Simulation summary

Q: What does r2SCAN give for tantalum pentoxide [Pmmn] (absolute temperature 300 K)?
A: The median speed (heat carriers along the best direction) is 4.6 km/s and the median lifetime (heat carriers along the best direction) is 2.2 ps.

Q: What does r2SCAN+rVV10 give for Nb2Te3 [C2/m] (absolute temperature 300 K)?
A: The median speed (heat carriers along the worst direction) is 0.92 km/s and the median lifetime (heat carriers along the worst direction) is 9.6 ps.

Q: What does r2SCAN+rVV10 give for ZrSe2S [P2_1/m] (absolute temperature 300 K)?
A: The median speed (heat carriers along the worst direction) is 1.7 km/s and the median lifetime (heat carriers along the worst direction) is 31 ps.

Q: What does r2SCAN+U give for KVOF3 [Pnma] (at 300 K)?
A: The median speed (heat carriers along the best direction) is 2.3 km/s and the median lifetime (heat carriers along the best direction) is 1.5 ps.

Q: What does r2SCAN+U+rVV10 give for Mn5O9F [P1] (at 300 K)?
A: The median speed (heat carriers along the worst direction) is 1.6 km/s and the median lifetime (heat carriers along the worst direction) is 32 ps.

Q: What does r2SCAN give for NaDyS2 [R-3m] (absolute temperature 600 K)?
A: The median speed (heat carriers along the worst direction) is 2.0 km/s and the median lifetime (heat carriers along the worst direction) is 14 ps.

Task: estimate the r2SCAN result for Sr2CuFeO3S [P4/nmm] (at 300 K).
Answer: median speed (heat carriers along the worst direction) 3.1 km/s and median lifetime (heat carriers along the worst direction) 24 ps

Task: estimate the r2SCAN+rVV10 result for TaOBr3 [C2/m] (at 300 K).
Answer: median speed (heat carriers along the best direction) 5.0 km/s and median lifetime (heat carriers along the best direction) 2.3 ps

Task: estimate the r2SCAN result for aluminum arsenate [Cmmm] (absolute temperature 600 K).
Answer: median speed (heat carriers along the best direction) 4.3 km/s and median lifetime (heat carriers along the best direction) 2.7 ps

Q: What does r2SCAN give for FePdOTe [P4/nmm] (absolute temperature 300 K)?
A: The median speed (heat carriers along the best direction) is 2.1 km/s and the median lifetime (heat carriers along the best direction) is 2.0 ps.

Q: What does r2SCAN+U+rVV10 give for MnPdO4 [C2/m] (at 600 K)?
A: The median speed (heat carriers along the worst direction) is 1.2 km/s and the median lifetime (heat carriers along the worst direction) is 18 ps.

Task: estimate the r2SCAN result for tritin tetroxide [P4_2/mbc] (absolute temperature 300 K).
Answer: median speed (heat carriers along the worst direction) 1.8 km/s and median lifetime (heat carriers along the worst direction) 33 ps

Q: What does r2SCAN give for BaErCuS3 [Cmcm] (at 300 K)?
A: The median speed (heat carriers along the worst direction) is 1.4 km/s and the median lifetime (heat carriers along the worst direction) is 16 ps.

Q: What does r2SCAN give for Ca2TaWN5 [Cmc2_1] (absolute temperature 600 K)?
A: The median speed (heat carriers along the best direction) is 2.2 km/s and the median lifetime (heat carriers along the best direction) is 1.5 ps.

Task: estimate the r2SCAN result for ZnSeF [C2] (absolute temperature 300 K).
Answer: median speed (heat carriers along the best direction) 1.6 km/s and median lifetime (heat carriers along the best direction) 14 ps

Task: estimate the r2SCAN+rVV10 result for GaAlTe2 [P-6m2] (absolute temperature 300 K).
Answer: median speed (heat carriers along the worst direction) 1.5 km/s and median lifetime (heat carriers along the worst direction) 100 ps

Q: What does r2SCAN+rVV10 give for praseodymium oxyiodide [P4/nmm] (absolute temperature 600 K)?
A: The median speed (heat carriers along the worst direction) is 0.80 km/s and the median lifetime (heat carriers along the worst direction) is 11 ps.

Task: estimate the r2SCAN+rVV10 result for BaAl2Se2S2 [Cccm] (absolute temperature 600 K).
Answer: median speed (heat carriers along the worst direction) 1.6 km/s and median lifetime (heat carriers along the worst direction) 8.3 ps

Q: What does r2SCAN+rVV10 give for HfTe3 [P21/m] (at 600 K)?
A: The median speed (heat carriers along the worst direction) is 0.99 km/s and the median lifetime (heat carriers along the worst direction) is 36 ps.

Q: What does r2SCAN+rVV10 give for CaYBiSe4 [P2/m] (absolute temperature 300 K)?
A: The median speed (heat carriers along the best direction) is 1.4 km/s and the median lifetime (heat carriers along the best direction) is 13 ps.

Q: What does r2SCAN give for AgCuPtO4 [C2/m] (absolute temperature 300 K)?
A: The median speed (heat carriers along the worst direction) is 1.4 km/s and the median lifetime (heat carriers along the worst direction) is 10 ps.

Q: What does r2SCAN+rVV10 give for BiMnSe2I [C2/m] (absolute temperature 300 K)?
A: The median speed (heat carriers along the worst direction) is 0.99 km/s and the median lifetime (heat carriers along the worst direction) is 12 ps.

Task: estimate the r2SCAN+rVV10 result for AlIrBr6 [C2] (absolute temperature 600 K).
Answer: median speed (heat carriers along the worst direction) 1.1 km/s and median lifetime (heat carriers along the worst direction) 15 ps

Q: What does r2SCAN give for As2O5 [P212121] (at 300 K)?
A: The median speed (heat carriers along the best direction) is 2.6 km/s and the median lifetime (heat carriers along the best direction) is 6.6 ps.

Task: estimate the r2SCAN result for tetragonal Ba2YCu3O6 [P4/mmm] (at 300 K).
Answer: median speed (heat carriers along the worst direction) 1.9 km/s and median lifetime (heat carriers along the worst direction) 23 ps

Q: What does r2SCAN+rVV10 give for WTeSe [C2/m] (absolute temperature 600 K)?
A: The median speed (heat carriers along the worst direction) is 1.0 km/s and the median lifetime (heat carriers along the worst direction) is 62 ps.

Task: estimate the r2SCAN+rVV10 result for ScPSe2S2 [P-1] (at 600 K).
Answer: median speed (heat carriers along the best direction) 1.9 km/s and median lifetime (heat carriers along the best direction) 5.7 ps

Task: estimate the r2SCAN+rVV10 result for Ba2OTe [P4/nmm] (at 300 K).
Answer: median speed (heat carriers along the worst direction) 1.3 km/s and median lifetime (heat carriers along the worst direction) 11 ps

Q: What does r2SCAN give for BaAs2O6 [C2/c] (absolute temperature 300 K)?
A: The median speed (heat carriers along the worst direction) is 1.5 km/s and the median lifetime (heat carriers along the worst direction) is 11 ps.

Task: estimate the r2SCAN+rVV10 result for Mo2TeSe3 [P-6m2] (at 600 K).
Answer: median speed (heat carriers along the worst direction) 1.4 km/s and median lifetime (heat carriers along the worst direction) 66 ps

Task: estimate the r2SCAN result for KCuZrS3 [Cmcm] (at 300 K).
Answer: median speed (heat carriers along the best direction) 2.5 km/s and median lifetime (heat carriers along the best direction) 5.3 ps

Q: What does r2SCAN give for La3O4Br [Cmcm] (absolute temperature 300 K)?
A: The median speed (heat carriers along the best direction) is 1.5 km/s and the median lifetime (heat carriers along the best direction) is 5.4 ps.